Computed values

| Formula | Space group | Functional | Formation energy [eV/atom] |
|---|---|---|---|
| cubic CaVO3 | Pm-3m | PBEsol | -2.82 |